Compound; Symmetry; System; Functional; Remark; Result
tetragonal La₂Sc₂Sb₂P (100) surface; I4/mmm, tetragonal; 7.2 Å thick layer; HSE06; doubtful: it includes the strain energy of another functional's geometry; surface energy σ 0.8 J m⁻²
Mo₂GaC MAX phase; -; molybdenum-site tungsten, substituted fraction x = 1/16; r2SCAN+SOC; -; substitution energy 0.5 eV
monoclinic PtTeSe₄; C2/m, monoclinic; free-standing 2D crystal, 1-layer-thick film; rVV10; -; "mean nearest-neighbor separation 2.627 Å; geometric thickness (center to center of the outermost atoms) 3.225 Å; lattice parameter a 3.866 Å; unit-cell parameter b 6.688 Å"
monoclinic Sc₆SbS₄; P2₁/m, monoclinic; -; N12; -; density of states within about 0.4 eV of the Fermi energy 0.654 states/eV per atom
MnFeAs; P-62m; (10-10) surface, 10.7 Å film; HISS; -; workfunction 4.1 eV
monoclinic MgAg₈Sn₂ (100) surface; C2/m, monoclinic; 14.6 Å thick layer; HSEsol; doubtful: it includes the strain energy of another functional's geometry; surface energy σ 0.8 J m⁻²
triclinic CsSnGaF₆; P1, triclinic; -; HLE16; -; "theoretical widest DOS gap near the Fermi level E_F 5.776 eV; theoretical E_gap (HOMO-LUMO) 5.776 eV"
monoclinic In₆AlGa₃P₁₀; C2, monoclinic; -; PBEsol; doubtful: it relaxed to a cell whose proportions differ from the given one's by over 8%; cell volume per atom 23 Å³/atom
tetragonal Ga₂SbS₄; I4/m, tetragonal; antimony-site arsenic, substituted fraction x = 1/4; r²SCAN; -; substitution energy 0.6 eV
orthorhombic MoPt (110) surface; Pmma, orthorhombic; 7.0 Å thick layer; LDA; -; density of states within about 0.2 eV of the Fermi energy 1.106 states/eV per atom
orthorhombic Ta₂W (110) surface; Cmcm, orthorhombic; 9.4 Å thick layer; PBEsol; -; density of states within about 0.2 eV of the Fermi energy 1.007 states/eV per atom
monoclinic SnGe₁₁Si₂; Cm, monoclinic; neutral vacant silicon site (site 1 of 2), relative to the pure elements, supercell of 42 atoms; SevenNet-0 (machine-learned potential); doubtful; ΔE_f 1.3 eV
ScMnPt2; I4/mmm; (100) surface, 4.1 Å film; HSE06; -; net magnetization 1.2 μ_B/atom
tetragonal Y₃Co₂Ni (110) surface; P4/mmm, tetragonal; 7.0 Å thick layer; HSE06; -; workfunction 3.6 eV
Ca6Pd2Ge; P-62m; (10-10) surface, 20.1 Å film; r2SCAN+SOC; -; density of states within about 0.2 eV of the Fermi energy 0.681 states/eV per atom
rhombohedral InAl₄AsSb₄; R3m, rhombohedral; -; r²SCAN; -; cell volume per atom 29 Å³/atom
tetragonal Rb₄KI₅ (110) surface; I4/mmm, tetragonal; 14.5 Å thick layer; HSEsol; -; conduction band minimum below the vacuum level 1.6 eV
cubic MgCr₂Te₄; Fd3̄m, cubic; -; r²SCAN; -; largest single-site spin moment (m_max) 3.312 Bohr magnetons
monoclinic InAl₂Sb₃ (010) surface; Cc, monoclinic; 6.7 Å thick layer; HSE06; -; theoretical min. direct gap 0.878 eV
hexagonal Hf₅Si₃; P6₃/mcm, hexagonal; silicon-site titanium, substituted fraction x = 1/12; HSE06; -; substitution energy 3.3 eV
Ca4N2BrI; R-3m; (11-20) surface, 5.6 Å film; HSE06; -; theoretical min. direct gap 1.308 eV
L12 TaCo₃; -; cobalt-site indium, substituted fraction x = 1/24; LDA; doubtful: it includes the strain energy of another functional's geometry; substitution energy 1.5 eV
tetragonal Fe₃Pt (100) surface; I4/mmm, tetragonal; 5.5 Å thick layer; HSE06; -; theoretical band-gap energy 0.0 eV
pseudobrookite Sc₂TiO₅ (001) surface; -; 5.0 Å thick layer; HSE06; -; theoretical min. direct gap 4.928 eV
LuOBr; R-3m; sheet, 1 layer; MS0; -; m_e* 0.89 m₀
orthorhombic AuAg₁₄Bi; Amm2, orthorhombic; neutral oxygen in an interstitial position, 32-atom simulation cell; SCAN+rVV10; -; density of states within about 0.4 eV of the Fermi energy 0.278 states/eV per atom
TaNb2Se6H3; Cm; -; HSE06+D3; -; cell volume per atom 17 Å³/atom
zincblende MgSe; F4̄3m, cubic; magnesium-site hafnium, substituted fraction x = 1/27; LDA; doubtful: the moment doesn't fit the electron count, so bands are partly filled on this k-mesh; "total magnetic moment per cell 1.736 Bohr magnetons; largest single-site spin moment (m_max) 0.823 Bohr magnetons"
Pd20Te7; R-3; Ga substituting for Pd (site 1 of 4), 1 in 20; PET-MAD-S 1.6 (machine-learned potential); -; substitution energy -0.3 eV
orthorhombic InGaN₂; Amm2, orthorhombic; neutral vacant gallium site (site 2 of 2), relative to the pure elements, supercell of 32 atoms; LDA; doubtful: it includes the strain energy of another functional's geometry; ΔE_f 7.7 eV
tetragonal CaZnGa₃; I4̄m2, tetragonal; -; PET-OMAD-S (machine-learned potential); -; "second-order elastic constant C44 30.31 GPa; Poisson's ratio from the Hill-averaged bulk and shear moduli 0.285; longitudinal wave speed c_L in a polycrystal 4.183 km s⁻¹; polycrystalline transverse sound velocity 2.292 km s⁻¹; Debye temperature from elastic constants 286.3 K"
TiZn3; P63/mmc; (0001) surface, 4.3 Å film; N12-SX; -; density of states within about 0.2 eV of the Fermi energy 0.521 states/eV per atom